Computed values

Formula  Symmetry  System  Theory  Remark  Total spin population on the Ge atoms [electrons]  Total spin population on the O atoms [electrons]  Total spin population on the Y atoms [electrons]
alpha-quartz germania  P3121  Y(Ge)–Y(Ge) complex, spin-1/2 center with charge -1 and roughly C1 symmetry  DD-PBE0 on HSE06 geometries  this charge is never the stable one  -0.02  1.02  0.00